DFT results

According to PET-OMat-S (machine-learned potential), orthorhombic V<sub>3</sub>Ir<sub>5</sub> (Amm2) has a G<sub>VRH</sub> of 143.6 GPa, a Hill Young's modulus E<sub>H</sub> of 368.0 GPa, a VRH Poisson's ratio of 0.282, a polycrystalline longitudinal elastic wave velocity v<sub>l</sub> of 5.350 km/s, a speed of sound (shear waves, polycrystal) of 2.949 km/s and a θ<sub>D</sub> from elastic constants of 405.9 K.

At the MACE-MPA-0+D3(BJ) (machine-learned potential) level, rhombohedral Sc<sub>2</sub>InGaO<sub>6</sub> (R-3) shows a G<sub>VRH</sub> of 66.71 GPa, a Hill Young's modulus E<sub>H</sub> of 172.5 GPa, a C11 of 277.6 GPa, a C12 of 123.2 GPa, a C13 of 73.80 GPa and a C33 of 191.4 GPa.

At the vdW-DF-cx level, cubic Sr<sub>8</sub>N<sub>4</sub>O (F-43m) shows a G<sub>VRH</sub> of 16.97 GPa, a Hill Young's modulus E<sub>H</sub> of 45.41 GPa, a C11 of 57.11 GPa, a C12 of 41.57 GPa and a C44 of 28.42 GPa.

At the MACE-MPA-0 (machine-learned potential) level, hexagonal Co<sub>2</sub>Sn<sub>3</sub> (P6<sub>3</sub>/mmc) shows a G<sub>VRH</sub> of 42.34 GPa, a Hill Young's modulus E<sub>H</sub> of 111.9 GPa, a C11 of 157.8 GPa, a C12 of 85.53 GPa, a C13 of 81.19 GPa and a C33 of 134.4 GPa.

At the SevenNet-0 (machine-learned potential) level, orthorhombic TaNi<sub>2</sub>Au (Fmmm) shows a G<sub>VRH</sub> of 57.04 GPa, a Hill Young's modulus E<sub>H</sub> of 158.2 GPa, a VRH Poisson's ratio of 0.387, a polycrystalline longitudinal elastic wave velocity v<sub>l</sub> of 4.602 km/s, a speed of sound (shear waves, polycrystal) of 1.975 km/s and a θ<sub>D</sub> from elastic constants of 275.3 K.

According to PET-OMat-S (machine-learned potential), Ba4Sr8MgIn3 (I4mm) has a G<sub>VRH</sub> of 9.74 GPa, a Hill Young's modulus E<sub>H</sub> of 23.70 GPa, a highest zone-center phonon frequency of the computed cell of 149.4 cm-1, a formation energy referenced to the P4mm phases of BaSr<sub>2</sub>Mg and BaSr<sub>2</sub>In of 0.691 meV per atom, a VRH Poisson's ratio of 0.217 and a polycrystalline longitudinal elastic wave velocity v<sub>l</sub> of 2.753 km/s.

At the DFT-PBEsol level, Al2Ga2PSb3 (Amm2) shows a G<sub>VRH</sub> of 30.96 GPa, a Hill Young's modulus E<sub>H</sub> of 78.77 GPa, a highest zone-center phonon frequency of the computed cell of 379.9 cm-1, a VRH Poisson's ratio of 0.272, a calculated Vickers hardness (empirical relation) of 4.676 GPa and a polycrystalline longitudinal elastic wave velocity v<sub>l</sub> of 4.638 km/s.

According to PET-OMat-S+D3(BJ) (machine-learned potential), Mg2VBr6 (C2/m) has a G<sub>VRH</sub> of 12.36 GPa, a Hill Young's modulus E<sub>H</sub> of 31.53 GPa and a VRH Poisson's ratio of 0.276.

According to DFT-HSE06, tetragonal Pd<sub>2</sub>CoCuIn<sub>8</sub> (I4/mmm) (remark: doubtful) has a G<sub>VRH</sub> of 30.95 GPa, a Hill Young's modulus E<sub>H</sub> of 82.60 GPa, a formation energy referenced to the P4/mmm phases of PdCoIn<sub>4</sub> and PdCuIn<sub>4</sub> of -11.54 meV per atom, a VRH Poisson's ratio of 0.334, a polycrystalline longitudinal elastic wave velocity v<sub>l</sub> of 3.881 km/s and a speed of sound (shear waves, polycrystal) of 1.936 km/s.

According to DFT-HSE06, tetragonal YbHBr (P4/nmm) has a G<sub>VRH</sub> of 10.93 GPa, a Hill Young's modulus E<sub>H</sub> of 25.74 GPa, a C11 of 75.90 GPa, a C12 of 8.69 GPa, a C13 of 4.87 GPa and a C33 of 5.06 GPa.

Experiment gives Ge (Fd-3m) a shear modulus of 52 GPa (300 K, sqrt(C44(C11-C12)/2) from single-crystal constants) and a Young's modulus of 130 GPa. At the Tersoff (force field) level, Ge-III shows a G<sub>VRH</sub> of 22.03 GPa, a Hill Young's modulus E<sub>H</sub> of 54.14 GPa, a C11 of 87.89 GPa, a C12 of 36.90 GPa, a C13 of 16.67 GPa and a C33 of 31.52 GPa.

According to PET-OMat-S (machine-learned potential), tetragonal Sc<sub>3</sub>Ru<sub>2</sub>Cu (P4/mmm) has a G<sub>VRH</sub> of 41.73 GPa, a Hill Young's modulus E<sub>H</sub> of 111.2 GPa, a C11 of 190.7 GPa, a C12 of 65.97 GPa, a C13 of 86.82 GPa and a C33 of 140.9 GPa.

According to PET-OMat-S (machine-learned potential), monoclinic Ca<sub>6</sub>SeTe<sub>2</sub>S<sub>3</sub> (C2) has a G<sub>VRH</sub> of 30.51 GPa, a Hill Young's modulus E<sub>H</sub> of 75.18 GPa, a highest zone-center phonon frequency of the computed cell of 252.7 cm-1, a formation energy referenced to the C2/m phases of Ca<sub>6</sub>SeTe<sub>5</sub> and Ca<sub>6</sub>SeS<sub>5</sub> of 43.41 meV per atom, a VRH Poisson's ratio of 0.232 and a polycrystalline longitudinal elastic wave velocity v<sub>l</sub> of 5.044 km/s.

At the PET-OMAD-S (machine-learned potential) level, rhombohedral In<sub>8</sub>GaSn<sub>6</sub> (R-3) shows a G<sub>VRH</sub> of 5.58 GPa, a Hill Young's modulus E<sub>H</sub> of 16.06 GPa, a C11 of 49.42 GPa, a C12 of 37.71 GPa, a C13 of 41.24 GPa and a C33 of 57.53 GPa.

According to MACE-MPA-0 (machine-learned potential), triclinic AlGaP<sub>2</sub>Te<sub>4</sub>Se<sub>4</sub> (P1) has a G<sub>VRH</sub> of 9.17 GPa, a Hill Young's modulus E<sub>H</sub> of 23.51 GPa, a highest zone-center phonon frequency of the computed cell of 377.3 cm-1, a formation energy referenced to the P1 phases of AlPTe<sub>2</sub>Se<sub>2</sub> and GaPTe<sub>2</sub>Se<sub>2</sub> of -0.398 meV per atom, a VRH Poisson's ratio of 0.282 and a polycrystalline longitudinal elastic wave velocity v<sub>l</sub> of 2.640 km/s.

At the SevenNet-l3i5 (machine-learned potential) level, hexagonal Sc<sub>3</sub>NiAl<sub>5</sub> (P-62m) shows a G<sub>VRH</sub> of 35.91 GPa, a Hill Young's modulus E<sub>H</sub> of 94.71 GPa, a C11 of 131.4 GPa, a C12 of 66.39 GPa, a C13 of 71.68 GPa and a C33 of 105.1 GPa.

At the DFT-HSE06 level, tetragonal CuAgGa<sub>2</sub>Se<sub>4</sub> (I-4) shows a G<sub>VRH</sub> of 24.62 GPa, a Hill Young's modulus E<sub>H</sub> of 65.02 GPa, a formation energy referenced to the I-42d phases of CuGaSe<sub>2</sub> and AgGaSe<sub>2</sub> of 9.466 meV per atom, a VRH Poisson's ratio of 0.320, a polycrystalline longitudinal elastic wave velocity v<sub>l</sub> of 4.107 km/s and a speed of sound (shear waves, polycrystal) of 2.111 km/s.

At the SevenNet-0 (machine-learned potential) level, Fe3GaAl (R-3m) shows a G<sub>VRH</sub> of 41.86 GPa, a Hill Young's modulus E<sub>H</sub> of 112.0 GPa, a C11 of 214.8 GPa, a C12 of 133.2 GPa, a C13 of 49.42 GPa and a C33 of 174.0 GPa.

According to GAM, orthorhombic MgZnHg<sub>2</sub>SeTe<sub>3</sub> (Pmm2) has a G<sub>VRH</sub> of 14.22 GPa, a Hill Young's modulus E<sub>H</sub> of 37.01 GPa, a highest zone-center phonon frequency of the computed cell of 229.8 cm-1, a formation energy referenced to the Pmm2 phases of MgZn<sub>3</sub>SeTe<sub>3</sub> and MgHg<sub>3</sub>SeTe<sub>3</sub> of 7.391 meV per atom, a VRH Poisson's ratio of 0.302 and a polycrystalline longitudinal elastic wave velocity v<sub>l</sub> of 2.951 km/s.

According to DFT-PBEsol, trigonal RuAgF<sub>6</sub> (P-31c) has a G<sub>VRH</sub> of 6.96 GPa, a Hill Young's modulus E<sub>H</sub> of 17.47 GPa, a C11 of 17.59 GPa and a C12 of 5.58 GPa.

According to PET-OMat-S (machine-learned potential), LaRuNiAs2 (P4/nmm) has a G<sub>VRH</sub> of 65.04 GPa, a Hill Young's modulus E<sub>H</sub> of 166.8 GPa, a C11 of 209.7 GPa, a C12 of 92.60 GPa, a C13 of 86.95 GPa and a C33 of 196.2 GPa.

In experiments on Si (Fd-3m), the shear modulus is 68.1 GPa (treated as isotropic solid), the Young's modulus is 170 GPa (single crystal, bulk value), the Poisson's ratio is 0.28 (298 K), the longitudinal speed of sound is 9101 m/s, or 9.101 km/s and the transverse speed of sound is 5.32 km/s (298 K, quasi-isotropic). In experiments on Si (cubic, Fd-3m), the Knoop hardness is 1150 kgf/mm² (298 K). According to DFT-r2SCAN, open-framework Si (Si24) (Cmcm) has a G<sub>VRH</sub> of 52.27 GPa, a Hill Young's modulus E<sub>H</sub> of 130.0 GPa, a VRH Poisson's ratio of 0.243, a calculated Vickers hardness (empirical relation) of 7.893 GPa, a polycrystalline longitudinal elastic wave velocity v<sub>l</sub> of 8.467 km/s and a speed of sound (shear waves, polycrystal) of 4.932 km/s.

According to PET-OMAD-S (machine-learned potential), In8Sn (I4/mmm) (remark: doubtful: it relaxed to a cell whose proportions differ from the given one's by over 8%) has a G<sub>VRH</sub> of 5.20 GPa, a Hill Young's modulus E<sub>H</sub> of 14.99 GPa, a C11 of 55.65 GPa, a C12 of 28.85 GPa, a C13 of 41.98 GPa and a C33 of 43.82 GPa.

According to SOGGA11, monoclinic CsRbK<sub>2</sub>Pt<sub>2</sub>Te<sub>4</sub> (C2) has a G<sub>VRH</sub> of 5.86 GPa, a Hill Young's modulus E<sub>H</sub> of 15.49 GPa, a highest zone-center phonon frequency of the computed cell of 175.3 cm-1, a VRH Poisson's ratio of 0.322, a polycrystalline longitudinal elastic wave velocity v<sub>l</sub> of 2.162 km/s and a speed of sound (shear waves, polycrystal) of 1.107 km/s.

At the DFT-PBEsol level, MgSbSe2Br (C2/m) shows a G<sub>VRH</sub> of 20.01 GPa, a Hill Young's modulus E<sub>H</sub> of 49.61 GPa, a VRH Poisson's ratio of 0.240, a polycrystalline longitudinal elastic wave velocity v<sub>l</sub> of 3.415 km/s and a speed of sound (shear waves, polycrystal) of 1.998 km/s.

At the EAM (force field) level, TaW5 (C2/m) shows a G<sub>VRH</sub> of 139.4 GPa, a Hill Young's modulus E<sub>H</sub> of 359.7 GPa, a VRH Poisson's ratio of 0.290, a polycrystalline longitudinal elastic wave velocity v<sub>l</sub> of 5.001 km/s, a speed of sound (shear waves, polycrystal) of 2.717 km/s and a θ<sub>D</sub> from elastic constants of 357.2 K.

At the PET-MAD-S 1.6+D3(BJ) (machine-learned potential) level, SnGeSSe3 (Cm) shows a G<sub>VRH</sub> of 18.49 GPa, a Hill Young's modulus E<sub>H</sub> of 47.71 GPa and a VRH Poisson's ratio of 0.290.

According to PET-OMat-S (machine-learned potential), Ni2Sn3 (P63/mmc) has a G<sub>VRH</sub> of 41.15 GPa, a Hill Young's modulus E<sub>H</sub> of 107.8 GPa, a C11 of 140.5 GPa, a C12 of 79.25 GPa, a C13 of 62.86 GPa and a C33 of 158.0 GPa.

At the PET-OMAD-S (machine-learned potential) level, rhombohedral Rh<sub>4</sub>As<sub>4</sub>Te<sub>3</sub>Se (R3) shows a G<sub>VRH</sub> of 68.20 GPa, a Hill Young's modulus E<sub>H</sub> of 173.6 GPa, a highest zone-center phonon frequency of the computed cell of 252.8 cm-1, a formation energy referenced to the P213 phases of RhAsTe and RhAsSe of 16.08 meV per atom, a VRH Poisson's ratio of 0.272 and a polycrystalline longitudinal elastic wave velocity v<sub>l</sub> of 5.052 km/s.

According to SevenNet-0 (machine-learned potential), monoclinic SrCa<sub>5</sub>SSe<sub>3</sub>Te<sub>2</sub> (Cm) has a G<sub>VRH</sub> of 21.98 GPa, a Hill Young's modulus E<sub>H</sub> of 56.29 GPa, a highest zone-center phonon frequency of the computed cell of 208.8 cm-1, a formation energy referenced to the C2/m phases of Ca<sub>6</sub>SSe<sub>3</sub>Te<sub>2</sub> and Sr<sub>6</sub>SSe<sub>3</sub>Te<sub>2</sub> of 8.217 meV per atom, a VRH Poisson's ratio of 0.280 and a polycrystalline longitudinal elastic wave velocity v<sub>l</sub> of 4.320 km/s.

According to MACE-MPA-0 (machine-learned potential), La3YSb3Bi (Immm) has a G<sub>VRH</sub> of 29.73 GPa, a Hill Young's modulus E<sub>H</sub> of 74.26 GPa, a highest zone-center phonon frequency of the computed cell of 136.9 cm-1, a formation energy referenced to the I4/mmm phases of La<sub>4</sub>Sb<sub>3</sub>Bi and Y<sub>4</sub>Sb<sub>3</sub>Bi of 12.12 meV per atom, a VRH Poisson's ratio of 0.249 and a polycrystalline longitudinal elastic wave velocity v<sub>l</sub> of 3.697 km/s.

According to PET-MAD-S 1.6 (machine-learned potential), trigonal Ca<sub>2</sub>Pd<sub>6</sub>Sn (P-3m1) has a G<sub>VRH</sub> of 23.62 GPa, a Hill Young's modulus E<sub>H</sub> of 65.78 GPa, a C11 of 145.8 GPa, a C12 of 71.95 GPa, a C13 of 87.22 GPa and a C33 of 132.1 GPa.